Calculations on Ag5Cu3 (space group Amm2) (uniaxial strain ∥ [010]: +1.6%) with EAM (force field) yield a mean atomic volume of 15.5 Å3/atom. With DFT-PBEsol, we obtain for Pb2HgS3 (space group I4/mmm) a formation energy per atom of -0.38 eV atom⁻¹. With PBE0, we obtain for MgHgCdS3 (space group P3m1) (with the lattice vectors of MgHgZnS3) a computed direct band gap of 2.523 eV. With HISS, we obtain for Pd9AuSn2 (space group P4/mmm) a mean atomic volume of 15.8 Å3/atom.